With r2SCAN+rVV10, we obtain for Ba$_2$GaInN (P2$_1$/m) a formation energy of -0.6 eV/atom.

With r²SCAN, we obtain for Zr4GaSi (P4/mcc) a formation energy of -0.7 eV/atom.